We ran LDA on the (010) surface of Ni2GeSi (Pmc21) (11.5 Å film) (remark: doubtful: it includes the strain energy of another functional's geometry) and found that its E_surf is 2.44 J/m^2. We ran PBEsol on palladium at a substitutional site in face-centered cubic elemental silver (12.5% Pd-doped) (remark: doubtful) and found that its electronic DOS in a window of about ±0.4 eV centered on the Fermi energy is 0.267 states/eV per atom.